Calculated properties

bare Ru(0001), C atom (bonded to H and 2 C; one of 2 alike) of intact adsorbed MgCp2, coverage 0.99 per nm² | r2SCAN ΔSCF on r2SCAN+rVV10 geometries (remark: not checked against measurements; partly dissociated, with a bond stretched by over 18%) | core-level C 1s binding-energy shift (relative to C bonded to H, 2 C and Mg in gaseous MgCp2, after adding the adsorbate-free surface's work function) -0.57 eV | initial-state part of the C 1s shift (relative to C bonded to H, 2 C and Mg in gaseous MgCp2, after adding the adsorbate-free surface's work function) 2.11 eV | final-state (screening) part of the C 1s shift (relative to C bonded to H, 2 C and Mg in gaseous MgCp2, after adding the adsorbate-free surface's work function) -2.68 eV
amorphous SiO<sub>2</sub> with a surface OH density of 4.1 nm⁻², C atom (in C7H11NZr; bonded to 3 H and N; one of 2 alike) of the adsorbed product of the step O-H* + O-Zr(C5H5)(NMe2)2* → (O)2Zr(C5H5)(NMe2)* + HNMe2 (earlier: ZrCp(NMe2)3 binds at O-H and loses NMe2 as HNMe2), θ = 0.69 nm⁻² | PBEsol ΔSCF on r2SCAN+rVV10 geometries (remark: not checked against measurements; one small patch, and a learned potential made the glass; the surface is metastable, as it has a lower form; the product may have lower forms) | C 1s core-level shift relative to C bonded to 3 H and N in gas-phase ZrCp(NMe2)3 0.36 eV
amorphous Al<sub>2</sub>O<sub>3</sub> with a surface OH density of 7.2 nm⁻², C atom (bonded to N and 2 C; one of 2 alike) of intact adsorbed benzotriazole, θ = 0.90 nm⁻² | HSE06 ΔSCF on r2SCAN+rVV10 geometries (remark: not checked against measurements; one small patch, and a learned potential made the glass; the surface is metastable, as it has a lower form) | core-level C 1s binding-energy shift (relative to C bonded to N and 2 C in gaseous benzotriazole, 1.38, 1.40 and 1.41 Å from its heavy neighbours) 0.19 eV
bare Mo(110) slab, C atom (in C3H9Si; bonded to 3 H and Si, and to Mo of the surface; one of 2 alike) of reacted SiMe3Cl (split into C3H9Si (on Mo) and Cl (on Mo)), θ = 0.89 nm⁻² | PBEsol ΔSCF on r2SCAN+rVV10 geometries (remark: not checked against measurements; other products may be lower) | C 1s core-level shift relative to C bonded to 3 H and Si in gas-phase SiMe3Cl (adsorbate-free surface's work function added) -1.45 eV